Simulation summary

Compound  Case  Functional  Remark  Result
surface-hydroxylated m-HfO2(-111) (2.3 OH_t and 2.3 OH_br per nm²)  Cl atom (in Cl3MoO; bonded to Mo, and to Hf of the surface; Cl-Mo 2.47 Å, Cl-surface Hf 2.70 Å; one of 2 alike) of the adsorbed product of the step O-H* + MoOCl4 → O-MoOCl3* + HCl, adsorption density 0.76 nm⁻²  r2SCAN ΔSCF on r2SCAN+rVV10 geometries  not checked against measurements; the product may have lower forms  Cl 2p3/2 XPS chemical shift referenced to the Cl atom bonded to Mo in the free MoOCl4 molecule -1.81 eV; initial-state term of ΔE_B(Cl 2p3/2) relative to Cl attached to Mo in MoOCl4 gas -0.89 eV; final-state effect on the Cl 2p3/2 core-electron binding energy shift from Cl bonded to Mo in gaseous MoOCl4 -0.92 eV
dehydrated amorphous SiO2 surface exposing strained silicon atoms and bearing 1.4 free OH groups per square nanometer  Cl atom (bonded to B; one of 3 alike) of intact adsorbed BCl3, adsorption density 0.69 nm⁻²  HSE06 ΔSCF on r2SCAN+rVV10 geometries  not checked against measurements; one small patch, and a learned potential made the glass; the surface is metastable, as it has a lower form; at best metastable, as a reacted form is lower  Cl 2p3/2 XPS chemical shift referenced to the Cl atom bonded to B in the free BCl3 molecule -2.14 eV
clean W(110)  Cl atom (bonded to 3 W of the surface; one of 2 alike) of reacted AlCl3 (split into AlCl (on W) and 2 × Cl (on W)), adsorption density 0.88 nm⁻²  r2SCAN ΔSCF on r2SCAN+rVV10 geometries  not checked against measurements; other products may be lower  Cl 2p3/2 CLS vs. Al-bonded Cl in gas-phase AlCl3 (WF of the adsorbate-free surface added) -1.91 eV; Cl 2p3/2 CLS in the initial-state approximation, relative to Cl bonded to Al in gas-phase AlCl3, after addition of the adsorbate-free slab's work function 1.54 eV; final-state contribution to the Cl 2p3/2 core-level shift relative to Cl bonded to Al in gas-phase AlCl3, with the work function of the adsorbate-free surface added -3.45 eV
amorphous InGaZnO4 with 6.9 OH per nm²  Cl atom (in Cl2HSi; bonded to Si; accepting an H bond from O; one of 2 alike) of reacted SiHCl3 (split into Cl2HSi (on O) and Cl (on Ga)), coverage 0.86 per nm²  r2SCAN ΔSCF on r2SCAN+rVV10 geometries  not checked against measurements; one small patch, and a learned potential made the glass; the surface is metastable, as it has a lower form; other products may be lower  Cl 2p3/2 XPS chemical shift referenced to the Cl atom bonded to Si in the free SiHCl3 molecule -1.30 eV; initial-state term of ΔE_B(Cl 2p3/2) relative to Cl attached to Si in SiHCl3 gas -0.14 eV; final-state effect on the Cl 2p3/2 core-electron binding energy shift from Cl bonded to Si in gaseous SiHCl3 -1.16 eV